DFT-r2SCAN gives Cs3CdO2(NO3) in P-1 a bulk modulus of 17 GPa. a learned potential, on a structure that the potential relaxed and DFT didn't predicts that Lu4Co4Tl3Ga in Pmm2 has a volume by a learned potential, on a structure that it relaxed and DFT didn't of 19.28 Å³ per atom, a formation energy by a learned potential, on a structure that it relaxed and DFT didn't of -0.320 eV per atom and an energy above rivals by a learned potential, on a structure that it relaxed and DFT didn't of 36 meV per atom. r2SCAN+U predicts that CuMn(CO3)2 in P-1 has a calculated band gap of 1.2 eV. r2SCAN+rVV10 predicts that V3Sb4 in C2/m has a density of 7.14 g/cm³, a cohesive energy of 3.83 eV/atom and a states at Fermi level of 0.275 per eV per atom.